DFT results

orthorhombic SrEuCu2Sn4 (Amm2) | DFT-r2SCAN | mean atomic volume: 24.9 Å³/atom
orthorhombic Y2In3Ge (Pmm2) | DFT-r2SCAN | abs. cross section per particle volume (small sphere in water, 400–700 nm): 14 μm²/μm³ | abs. cross section per particle volume (small sphere in water, 700–1350 nm): 4.5 μm²/μm³
orthorhombic Ca2InAl (Amm2) | DFT-r2SCAN | shear modulus μ: 25.1 GPa | E-modulus: 61.0 GPa | Poisson's ratio σ: 0.22 | density ρ: 3.21 g cm⁻³ | K: 32.8 GPa | universal anisotropy index (5G_V/G_R + K_V/K_R − 6): 1.7
orthorhombic Ni5Pt6Zn (Cmmm) | DFT-r2SCAN | calculated energy gap: 0.00 eV
monoclinic Na3La2AcSe6 (C2/m) | r2SCAN+rVV10 | mean atomic volume: 28.7 Å³/atom
orthorhombic Sc5Sb2Te2 (Cmce) | DFT-r2SCAN | E_f: -1.07 eV per atom
monoclinic AgHgPuO5 (C2/c) | DFT-r2SCAN | zz component of the Ag electric-field-gradient tensor in its principal axis system: -10.6 ×10²¹ V/m² | asymmetry parameter of the electric field gradient at Ag: 0.80
tetragonal Zr5Si2As (I4/mcm) | DFT-r2SCAN | Zr 4d contribution to N(E_F) in states per eV per Zr atom: 1.07 | Si 3p contribution to N(E_F) in states per eV per Si atom: 0.19 | As 4s contribution to N(E_F) in states per eV per As atom: 0.016 | As 4p contribution to N(E_F) in states per eV per As atom: 0.081
orthorhombic K2ZnSi (Cmcm) | DFT-HSE06 | calculated smallest direct band-gap energy E_g,dir: 1.07 eV | calculated band gap including spin-orbit coupling: 0.77 eV
Sc4PdPt2Au (R-3m) | DFT-r2SCAN | Sc 3d contribution to N(E_F) in states per eV per Sc atom: 0.56 | Pd 4d contribution to N(E_F) in states per eV per Pd atom: 0.22 | Pt 5d contribution to N(E_F) in states per eV per Pt atom: 0.18 | Au 5d contribution to N(E_F) in states per eV per Au atom: 0.089
CeIr2P2 (P4/nmm) | DFT-r2SCAN | max. atomic-sphere spin moment m_s: 0.69 Bohr magnetons
tetragonal Rb2NaTiOF5 (I4mm) | DFT-r2SCAN | ΔE(VB1–VB2): 0.00 eV
CaMg2BiP (P3m1) | r2SCAN+rVV10 | hole effective mass m_h* in the (001) plane: 0.35 mₑ | c-axis hole effective mass: 1.3 mₑ
monoclinic Y6C2TeS3 (C2/m) | DFT-r2SCAN | elastic constant C44: 80.3 GPa | elastic constant C55: 54.6 GPa | elastic constant C66: 56.4 GPa | elastic constant C15: -1.9 GPa | elastic constant C25: -5.3 GPa | elastic constant C35: 2.4 GPa
La3SiN3Se2 (R-3) | r2SCAN with spin–orbit coupling | E_g (r2SCAN+SOC): 2.51 eV
BaCu2Se3 (P21/m) | DFT-r2SCAN | ⟨q_Bader⟩(Ba): 1.47 e | ⟨q_Bader⟩(Cu): 0.45 e | ⟨q_Bader⟩(Se): -0.79 e
Cu2CdO3 (Pmmn) | r2SCAN+U | calculated energy gap: 1.61 eV
triclinic Cu4Au3Zn2 (P-1) | DFT-r2SCAN | interband contribution to ε_2 at 0.5 eV: 79 | interband contribution to ε_2 at 0.75 eV: 35 | interband contribution to ε_2 at 1 eV: 20 | interband contribution to ε_2 at 1.25 eV: 9.2 | interband contribution to ε_2 at 1.5 eV: 5.6 | interband contribution to ε_2 at 2 eV: 4.0
tetragonal Na2GaBSe4 (I-4) | DFT-r2SCAN | in-plane (ab) electron effective mass: 0.27 mₑ | electron effective mass along c: 0.29 mₑ
hexagonal Ca2Mn12P7 (P-6) | DFT-r2SCAN | total magnetic moment per atom: 0.10 μB per atom
trigonal BaSrAg2Sb2 (P-3m1) | r2SCAN+rVV10 | E_f: -0.90 eV per atom
orthorhombic CsLiHfSe3 (Cmcm) | r2SCAN+rVV10 | nearest-neighbour Li–Se distance: 2.43 Å | nearest-neighbour Hf–Se distance: 2.70 Å | nearest-neighbour Cs–Se distance: 3.57 Å
C4H6CdClN2O4P (P-1) | DFT-HSE06 | calculated energy gap: 4.22 eV
tetragonal MgPt2Au (P4/mmm) | DFT-r2SCAN | interband contribution to ε_2 at 3 eV: 12 | interband contribution to ε_2 at 5 eV: 6.6